formula	space group	system	method	remark	result
KLaSiSe4	P21	Bi substituting for Si, 1 in 4	PET-OMat-S (machine-learned potential)	-	ΔE_sub 2.27 eV
orthorhombic VCr2Fe6	Immm, no. 71	-	DFT-r2SCAN	doubtful	cell volume per atom 12.1 Å^3/atom